Calculated properties

At the level of a mean-field microkinetic model on RPBE//rev-vdW-DF2 (worse than guessing on published processes), thermal ALD of Al3Ta on Al-terminated Al3Ta(110) from Ta((CH3)3CN)(N(CH3)2)3, then AlCl3, then H2 (doses: 10 Pa for 2 s then 100 Pa for 10 s then 100 Pa for 10 s, with 5 s purges) (remark: this model missed its lab check; growth from the precursor alone may be false; the model has no sink for the precursor's carbon, so any that stays limits growth; some by-products' volatility is assumed; saturation is unsure, as dense layers rebuild the surface; no growth of Al3Ta; that may be false, as this functional puts deposition too far uphill) shows a net growth per cycle of aluminum at a deposition temperature of 200 °C of -0.060 atoms/nm² and a net growth per cycle of tantalum at a deposition temperature of 200 °C of 0.00 atoms/nm².
At the DD-PBE0 on HSE06 geometries level, Ga on Zr's site in monoclinic ZrO2 (P21/c) (charge 0, spin 1/2, about C1 symmetry, nucleus: Zr with 7 O at 2.03 to 2.28 Å, 2.28 Å from the atom with the most spin) (remark: a lower, rearranged state exists; the isotropic part is numerically unsure by about 3 MHz; the isotropic part lacks core polarization) shows an isotropic ⁹¹Zr HFCC of 9.95 MHz.
At the G0W0@ωB97X-D3(BJ)//ωB97X-D3(BJ) level, gaseous InFCl2 (name: dichlorofluoroindium) shows an E_B of occupied level 1 (numbered from the HOMO, degenerate levels grouped) of 12.3 eV.
At the RPBE//rev-vdW-DF2 level, HCl(ads) on (Al,Rh)-terminated RhAl(110) with O preadsorbed at 8.9 nm⁻² (cell cross-section 1.01 nm^2) (remark: the same calculation in rev-vdW-DF2 missed its lab check on clean surfaces; the surface itself rearranges; an adsorbed state may be short-lived; only a state on top of the layer, and a chemisorbed one may have been missed; may include a further rebuilding of the surface) shows an adsorption energy, with more negative values meaning stronger binding of 0.04 eV.
At the r2SCAN+rVV10 level, the band of the bend of OH bonded to two Hf (the 4th highest in wavenumber of 4 such; one mode per cell) at the reacting site after the step O-H* + MoO2Cl2 → O-MoO2Cl* + HCl on hydroxylated monoclinic HfO2(001) (bridging OH density 7.6 nm⁻²) (supercell cross-section 1.1 nm²) (remark: such values missed their lab check in r2SCAN+rVV10; the product may have lower forms) shows a band position (harmonic approximation) of 670 cm⁻¹ and a harmonic wavenumber after deuteration (H → D) of 527 cm⁻¹.
At the PBE0-D3(BJ) on r2SCAN+rVV10 geometries level, the reaction Si-N + HCl → Si-Cl + H-N of one molecule with one Si-N bond in amorphous Si4O5N2 (at one 1.73 Å bond picked as typical, with the attacked Si bonded to 2 O and 2 N, and the leaving N to 3 Si at angles of 107° and 129° to the bond) (remark: barely checked against measurements; a learned potential made the glass; probably about 0.2 eV too low, to judge by coupled cluster on molecules; the attacked bond doesn't fully break) shows an E_TS (vs. free gas + empty glass) of 1.35 eV and an activation energy relative to the molecule's lowest-energy state next to the bond of 1.81 eV.
At the r²SCAN level, vacancy-mediated migration of Cd in VN (vanadium mononitride) (P-6m2) (on the V sublattice, in a pair with one V vacancy) (remark: a structure wasn't relaxed in its final electronic state) shows a Bader charge on Cd in the most stable configuration of 0.99 e, a μ(Cd) in the lowest-energy state of 0.01 Bohr magnetons, a relaxation volume in the lowest-energy state of 5.8 Å³, a d_min(Cd-N) in the lowest-energy configuration of 2.16 angstrom and a d_min(Cd-V) in the lowest-energy configuration of 2.64 angstrom.
At the r2SCAN+rVV10 level, H2 adsorbed on the bare (111) facet of Ni (coverage 1.20 × 10¹⁴ cm⁻², molecular state) (remark: partly dissociated, with a bond stretched by over 18%; at best metastable, as a reacted form is lower in r2SCAN+rVV10) shows a shortest adsorbate–surface H–Ni distance of 1.58 angstrom and a largest Δd(H-H) on adsorption of 0.136 angstrom.
According to r²SCAN, BeO (beryllia) (P63mc) (WZ, [2-1-10] tension, other σ_ij = 0) has a tensile Cauchy stress σ at a strain of 1% of 4.01 GPa, a tensile Cauchy stress σ at a strain of 2.5% of 9.53 GPa, a tensile Cauchy stress σ at a strain of 5% of 17.6 GPa, a tensile Cauchy stress σ at a strain of 7.5% of 24.5 GPa, a tensile Cauchy stress σ at a strain of 10% of 30.3 GPa and a tensile Cauchy stress σ at a strain of 12.5% of 35.0 GPa.
According to HSE06-D3(BJ)//r2SCAN+rVV10, the etch step (*Ge)2GeBr2 + HBr(g) → (*Ge)GeBr3 + *GeH (HBr breaking the Ge-Ge back bond; once the site has reacted with 1 HBr) on germanium (100) surface in the 2×1 reconstruction with one hydrogen atom at each end of every dimer (supercell cross-section 1.28 nm²) (remark: not checked against measurements) has an adsorption energy E_ads before reaction (negative = exothermic) of -0.29 eV and a ΔE_rxn from isolated reactants to product of -0.25 eV.
According to harmonic transition-state theory on rev-vdW-DF2, the reaction Ir(hfac)(CO)2* → Ir(CO)2* + hfac* on Ir(211) precovered with 2.2 B per nm² (1.82 nm² cell, hfac: hexafluoroacetylacetonate) (remark: this method missed its lab check on clean surfaces' barriers; DFT didn't follow the whole path; may be too fast, as any rise to the separated fragments isn't counted) has a base-10 logarithm of the forward reaction rate constant in s⁻¹ at 200 °C of 4.6, a base-10 logarithm of the forward reaction rate constant in s⁻¹ at 300 °C of 6.1, a base-10 logarithm of the forward reaction rate constant in s⁻¹ at 400 °C of 7.1 and a log10 of the reactive sticking probability at 300 °C of 0.0.
At the GGA-PBEsol level, rutile TiO2 with 1 Ti replaced by Bi and 1 O by F in a supercell of 16 formula units (most stable of the configurations tested, unstressed P1 structure, axes as in ideal rutile with a ≤ b) (remark: the same calculation in PBEsol on the r2SCAN+rVV10 structure missed its lab check; the rutile cell can't hold a distortion that may lower it) shows an ion-clamped dielectric constant in the a direction of 6.82, a b-axis optical permittivity of 6.80 and a c-axis electronic dielectric constant of 8.28.
According to HSE06 on r2SCAN geometries, an O atom (bonded to 3 Ga; 3.65 Å from the defect) at an O vacancy holding two H (charge +2; as one H on metal and a hydroxyl; the missing O was bonded to 3 Ga; nearest metals Ga at 1.9 Å, Ga at 2.0 Å, Ga at 2.1 Å, Zn at 3.0 Å and Ga at 3.1 Å) in amorphous Ga-Zn-O with Ga:Zn = 5:1 (remark: such values missed their lab check; a learned potential made the glass) has a ¹⁷O C_Q of 5.70 MHz.
At the r2SCAN + one-dimensional multiphonon theory with HSE06 coupling level, an Al–Ge defect pair (Al_Si–Ge_Si) in α-quartz silicon dioxide (P3221) (net spin moment: 1 μB for charge 0, 0 μB for charge -1) (remark: from an extrapolated curve; near or past the s-wave limit, so it only shows fast capture; depends on where the coupling is taken; such values missed their lab check badly, and real capture can be far faster) shows a direct multiphonon-emission cross section for valence-band hole capture at 300 K, q = -1 of 1.2e-12 cm².
According to r²SCAN, an O atom (bonded to 1 Ga and 2 Zn; 3.41 Å from the defect) at an O vacancy (charge +2; the missing O was bonded to 4 Zn; nearest metals Zn at 2.1 Å, Zn at 2.6 Å, Zn at 2.8 Å, Zn at 2.9 Å and Ga at 3.5 Å) in amorphous 1:3:6 indium-gallium-zinc oxide (remark: such values missed their lab check; a learned potential made the glass) has a ¹⁷O C_Q of 4.94 MHz and an electric field gradient asymmetry parameter of 0.19.
According to rev-vdW-DF2 on r2SCAN+rVV10 geometries, one Zr atom on substrate-free monolayer 1H-MoTe2 with one vacant Mo site (remark: the same calculation in r2SCAN+rVV10 missed its lab check) has a binding energy at the most stable site, relative to the free atom (positive = bound) of 10.98 eV, a transition-state energy relative to the isolated atom, for passage through the sheet of -4.53 eV, an energy of the most strongly bound site measured from the adatom state on the pristine sheet of -8.59 eV and a ΔE_TS for passing through the sheet (ref. adatom on pristine sheet) of -2.14 eV.